First-principles data

Task: estimate the PBEsol+D3(BJ) result for cubic cesium lead fluoride [Pm-3m, #221].
Answer: calculated E_gap 2.56 eV

Q: What does r²SCAN+D4 give for AuTlSe2 [I-4m2, #119] (on the lattice of AgTlSe2)?
A: The calculated E_gap is 0.00 eV.

Q: What does PBE give for Na2Mn2CS [P4mm, #99]?
A: The calculated E_gap is 0.00 eV.

In the lab, CdS (zincblende, F-43m) shows a band gap of 2.4 eV (300 K, direct).
Q: What does LDA give for cadmium sulfide [P63mc, #186]?
A: The calculated E_gap is 0.81 eV.